Simulation summary

Compound & System & Theory & Remark & Energy relative to 0.5 perovskite SrZrO3 + 0.5 perovskite SrSnO3 [meV per formula unit] \\
\hline
perovskite SrZrO$_3$ with 4 Zr replaced by Sn in a supercell of 8 formula units & single quasi-random supercell, zero stress & r2SCAN+rVV10 & not checked against measurements & -39.2 \\